Computed values

HSE06 hybrid DFT gives Ti9Hg3CN2 (P-3m1) an atomic volume of 14 Å3/atom.